Bi6RuO12 (space group P-1, no. 2) was studied in r²SCAN, where its heat of formation equals -1.21 eV/atom.
Mo2CuGa2Al3 (space group P-4m2, no. 115) was studied in revTPSS, where its heat of formation equals -0.29 eV/atom.
Ca2HgSi (space group Fm-3m, no. 225) was studied in r²SCAN, where its heat of formation equals -0.53 eV/atom.
Within r²SCAN, B1 yttrium monosulfide is found to have a heat of formation of -2.26 eV/atom.
ZrBeSi (space group P63/mmc) was studied in r²SCAN, where its heat of formation equals -0.79 eV/atom.
Within r²SCAN, TaRe3C2 (space group P-6m2, no. 187) is found to have a heat of formation of -0.14 eV/atom.
Within r2SCAN+rVV10, silver indium diselenide (space group R3m, no. 160) is found to have a heat of formation of -0.43 eV/atom. Experimentally, AgInSe2 (I-42d) has a formation enthalpy of -241.8 kJ/mol, or -0.6265 eV/atom.
Within r2SCAN+rVV10, VC (space group P63/mmc) is found to have a heat of formation of -0.56 eV/atom. In experiments on VC (Fm-3m), the formation enthalpy is -24.35 kcal/mol (298 K, sample of questionable purity and stoichiometry, combustion calorimetry).
Within r2SCAN+rVV10, Si3As11 (space group Pm) is found to have a heat of formation of -0.03 eV/atom.
Within r²SCAN, Sc3TaC3O (space group R3m, no. 160) is found to have a heat of formation of -1.44 eV/atom.
Within r²SCAN, sodalite-type Na4Ga3Ge3O12Cl is found to have a heat of formation of -2.01 eV/atom.
Within r2SCAN+U, Na3Ag4Fe2Cr3O16 (space group Cm) is found to have a heat of formation of -1.40 eV/atom.